compound	symmetry	system	functional	formation energy [eV]
tetragonal Ge2C	I41/amd	neutral O at an interstitial site, 30-atom cell, C-rich	DFT-r2SCAN	-1.6